| crystal | space group | theory | remark | result |
|---|---|---|---|---|
| Cs3Dy3HfS8 | R-3m | r2SCAN+rVV10 | 4f levels left out | formation energy relative to the convex hull 0.0 meV/atom; ρ_calc 4.99 g/cc; spin-orbit-corrected formation energy per atom -2.111 eV per atom |
| MgNi6Al8 | R-3 | DFT (r2SCAN) | - | imaginary part of the interband dielectric function at 3 eV 11; imaginary part of the interband dielectric function at 5 eV 9.3 |
| NaTlRaO3 | C2/c | DFT (r2SCAN) | - | theoretical SOC-corrected minimum direct gap 1.42 eV |
| Nb12Zn3Sn | Pmmm | DFT (r2SCAN) | - | orbital-resolved DOS at E_F for Nb 4d (eV⁻¹ per Nb atom) 1.21; orbital-resolved DOS at E_F for Zn 3d (eV⁻¹ per Zn atom) 0.038; orbital-resolved DOS at E_F for Sn 5s (eV⁻¹ per Sn atom) 0.029; orbital-resolved DOS at E_F for Sn 5p (eV⁻¹ per Sn atom) 0.33 |
| La3Mg3Pt2Au | P-62m | DFT (r2SCAN) | - | absorption cross section per particle volume (C_abs/V) for a small sphere immersed in water, 400 to 700 nm 24 μm²/μm³; absorption cross section per particle volume (C_abs/V) for a small sphere immersed in water, 700 to 1350 nm 5.6 μm²/μm³ |
| MgRuSi | I4mm | DFT (r2SCAN) | - | Ru NQCC (absolute value) 20.9 MHz; highest Ru NQR frequency 6.27 MHz; silicon electric field gradient (V_zz) -0.07 ×10²¹ V/m²; asymmetry parameter of the electric field gradient at Si 0.00 |
| TiTa3Mo | Cm | DFT (r2SCAN) | - | titanium 3d occupation number per atom 2.8; band center ε_3d − E_F of occupied Ti states -1.42 eV; tantalum 5d occupation number per atom 4.0; band center ε_5d − E_F of occupied Ta states -1.82 eV; molybdenum 4d occupation number per atom 5.4; band center ε_4d − E_F of occupied Mo states -1.96 eV |
| YSc2N | R-3m | DFT (r2SCAN) | - | highest N NQR frequency 0.035 MHz |